Computed values

According to r2SCAN meta-GGA, P_S at the (0001) I2 stacking fault in CdS (P6₃mc) (charge state -1) (remark: not checked against measurements) has a dopant segregation energy at the site closest to the fault plane, taken from the side of the polar fault with the lower dopant energy, negative values meaning segregation is favored of 0.023 eV and a dopant segregation energy at the most favorable site near the fault, taken from the side of the polar fault with the lower dopant energy, negative values meaning segregation is favored of -0.004 eV. According to r2SCAN with HSE06 band edges, Ru on Ga's site in zinc-blende GaP (F-43m) (remark: a charge may not be stable) has a lowest stable net charge of -2 e. According to HSE06 hybrid DFT, the vacancy–hydrogen complex (V_O–Hᵢ) in sinoite (Si₂N₂O) (charge -2, spin 1/2, about C1 symmetry, nucleus: N with 3 Si at 1.70 to 1.83 Å, 3.46 Å from the atom with the most spin) has a ¹⁴N principal hyperfine coupling constant (smallest in magnitude) of 39.4 MHz, an intermediate-magnitude principal value of the ¹⁴N hyperfine tensor of 39.7 MHz, a ¹⁴N hyperfine A-tensor eigenvalue with the largest absolute value of 44.9 MHz and a core spin-polarisation contribution to the ¹⁴N Fermi contact term of -0.95 MHz. According to CCSD(T)//ωB97X-D3(BJ), the gas-phase dissociative electron attachment e⁻ + SeH(SMe) → Se(SMe) + H⁻ (remark: not checked against measurements) has a thermochemical onset at 0 K of 2.06 eV. At the LAK on r2SCAN geometries level, Ta-substituted In₂O₃ (Ia-3, 6.25% of the In sublattice, dopant concentration 1.9×10²¹ cm⁻³) (periodically repeated neutral dopants, site with 6 O neighbors and point symmetry 2, r2SCAN lattice constants of the pristine host, no SOC) (remark: not checked against measurements; another form is close in energy, and other methods may prefer it; its carriers just fill a band of the ordered array, and might be free in a random alloy) shows a mean energy of the lowest Ta d level in the conduction band (above the valence band edge) of 4.61 eV, a bottom of the lowest Ta d level in the conduction band (above the valence band edge) of 4.34 eV, a top of the lowest Ta d level in the conduction band (above the valence band edge) of 4.76 eV, a filling of the lowest Ta d level in the conduction band of 0.0 % and a share on Ta of the lowest Ta d level in the conduction band of 52 %. According to r2SCAN+rVV10, a freestanding HfO₂ membrane with (1̄11) faces and 6 cation layers, derived from the monoclinic P21/c polymorph (bare, doped with 1 Ta for Hf and 1 N for O per 44 Å² cell, dopants in the outermost cation layer) (remark: this method missed its lab check) has a segregation energy from the film's middle (negative if favorable) of -0.433 eV per Ta. According to RPBE at r2SCAN's lattice, Ca on Al's site next to interstitial H in α-Al2O3 (R-3c) (charge 0, C1 symmetry, local vibrational mode: the highest of 2, mainly a stretch of O-H) has a harmonic wavenumber of 3290 cm⁻¹. At the GGA-PBEsol level, antipolar o-Hf₀.₅Zr₀.₅O₂ (Pbca) with 12.5% of cation sites occupied by Al and 12.5% by Nb (fully relaxed, single Hf₁₂Zr₁₂Al₄Nb₄O₆₄ SQS) (remark: not checked against measurements) shows a minimum pseudocubic lattice parameter of 4.939 angstrom, a bpc (apc ≤ bpc ≤ cpc) of 5.013 angstrom and a length of the longest pseudocubic cell edge of 5.173 angstrom. At the RPBE level, atomic H adsorbed on Ir(111), with a quarter layer of O in fcc hollows (2×2) (0.98/nm² coverage) shows a minimum H-Ir distance between adsorbate H and surface Ir of 1.60 angstrom. At the r2SCAN+rVV10 level, the reaction Al(HCOO)* + 2 F* → Al vacancy + AlF2(HCOO)(g) at a top Al atom (originally bonded to 4 F and 2 O) on amorphous AlOF (in a rebuilt form of the surface, 1.39 nm² cell) (remark: not checked against measurements; one site of one small amorphous model) shows a ΔE_des of the etch product of 6.01 eV. At the HSE06 hybrid DFT level, substitutional manganese (Mn_Si) in Si-I (net charge -1, S = 2 spin state, roughly Cs-symmetric) (remark: may be spin-contaminated) shows a summed spin population Σρ(Mn) of 4.35 electrons and a summed spin population Σρ(Si) of -0.34 electrons. At the r2SCAN on HSE06 geometries level, substitutional ruthenium on the hafnium site (Ru_Hf) in monoclinic HfO₂ (P2₁/c) (charge -3, spin 1/2, about C1 symmetry, nucleus: Hf with 7 O at 2.07 to 2.33 Å and 1 Ru at 2.67 Å, 2.67 Å from the atom with the most spin) (remark: hardly checked against measurements for such a metal; this charge is never the stable one; the isotropic part lacks core polarization) shows an A_iso(¹⁷⁷Hf) of -4.12 MHz and an axial part (A∥ − A_iso)/2 of the ¹⁷⁷Hf hyperfine tensor of -0.31 MHz. According to RPBE//rev-vdW-DF2, scission of Si₃H₈* into SiH₃SiH₂SiH₂* and H* on the (100) face of the δ phase of Ni₂Si terminated by Ni (axes b < a < c) (remark: an adsorbate has partly split; the barrier may be too low, as DFT didn't follow the whole path; it probably has a faster way to split) has an ETS − EIS, with the adsorbed reactant as initial state of 0.03 eV. At the rev-vdW-DF2 level, Ti(CH₃)₂Cl₂ surface species on an Al₃Ti(110) slab with aluminum termination shows a minimum Ti-Ti bond length between adsorbate and surface of 2.71 angstrom, a nearest surface Al distance from adsorbate Ti of 2.75 angstrom, a nearest surface Al distance from adsorbate C of 2.14 angstrom, a nearest surface Al distance from adsorbate Cl of 2.38 angstrom, a Ti-C bond length of the adsorbed species of 2.35 angstrom and a Ti-Cl bond length of the adsorbed species of 2.45 angstrom. At the HSE06 hybrid DFT level, a vacancy of Si in zinc-blende SiGe (F-43m) (an ordered alloy, charge +1, spin 1/2, about C3v symmetry, nucleus: Si with 4 Ge at 2.40 Å, 4.68 Å from the atom with the most spin, mean of 3 alike) (remark: sensitive to the k-mesh) shows a net unpaired spin inside the atomic Voronoi polyhedron of -0.001 electrons and a local p-channel spin population (PAW-sphere projection) of -0.001 electrons. At the rev-vdW-DF2 level, a 5-layer stack of BN in Ab Bc Ca Ab Ca stacking (stacking notation starts at the bottom, capitals mark anions) (remark: not checked against measurements) shows a computed E_gap of 3.98 eV.